DFT results

Compound & Symmetry & System & Functional & Remark & m$_{h}$* (harmonic average over directions) [mₑ] \\
\hline
Ge$_{2}$N$_{2}$O & Cmc2$_{1}$ & under +3.38% shear between [100] and [010] & rMGGAC & doubtful & 1.533 \\